r2SCAN meta-GGA run on trigonal LiNbO3, Pb_{Nb} (remark: this charge state isn't settled) finished: QTAIM charge of the Pb atom with the defect in the +3 charge state = 2.16 e